{"formula": "magnesium orthogermanate(001) slab", "sg": "Fddd", "case": "8.1 Å thick film", "xc": "PBEsol", "γ_surf [J m-2]": 1.09}
{"formula": "Ti2RuNiGe2 (titanium ruthenium nickel germanide)", "sg": "Pmn21", "case": "(100) face, 5.7 Å thick film", "xc": "PBEsol", "remark": "doubtful: the cells may differ in a second way, such as a distortion that only some of them made, so their differences needn't come from the stated change", "γ_surf [J m-2]": 2.25}
{"formula": "MgCuP (magnesium copper phosphide)", "sg": "P4/nmm", "case": "(001) face, 18.3 Å thick film", "xc": "LAK", "remark": "doubtful: it includes the strain energy of another functional's geometry", "γ_surf [J m-2]": 0.75}
{"formula": "Ta2RuNiSn2", "sg": "I-42d", "case": "(110) surface, 8.6 Å film", "xc": "PBEsol", "γ_surf [J m-2]": 2.20}
{"formula": "Cu-Au-Sn compound CuAuSn", "sg": "I4/mmm", "case": "(100) face, 6.1 Å thick film", "xc": "PBEsol", "γ_surf [J m-2]": 0.96}
{"formula": "In5AsSb4(11-20) slab", "sg": "R-3m", "case": "8.4 Å thick film", "xc": "rev-vdW-DF2", "remark": "doubtful: it includes the strain energy of another functional's geometry", "γ_surf [J m-2]": 0.51}
{"formula": "PbFCl-type CeOCl", "sg": "P4/nmm", "case": "(100) surface, 4.0 Å film", "xc": "PBEsol", "γ_surf [J m-2]": 0.50}
{"formula": "CeIr2Ge2 (cerium iridium germanide)", "sg": "P4/nmm", "case": "(100) face, 8.4 Å thick film", "xc": "r2SCAN", "remark": "doubtful: it includes the strain energy of another functional's geometry", "γ_surf [J m-2]": 1.54}
{"formula": "Li5CuO4 (lithium copper oxide)", "sg": "C2/m", "case": "(100) face, 6.7 Å thick film", "xc": "r2SCAN", "γ_surf [J m-2]": 1.62}
{"formula": "Cu4La3P4O2(101) slab", "sg": "I4/mmm", "case": "11.8 Å thick film", "xc": "r2SCAN", "γ_surf [J m-2]": 1.06}
{"formula": "Ni2VP3 (nickel vanadium phosphide)", "sg": "Pmc21", "case": "(110) face, 9.0 Å thick film", "xc": "MACE-MPA-0 (machine-learned potential)", "γ_surf [J m-2]": 1.15}
{"formula": "Ta-W-Mo compound TaW5Mo6", "sg": "Immm", "case": "(001) face, 13.4 Å thick film", "xc": "EAM (force field)", "γ_surf [J m-2]": 2.38}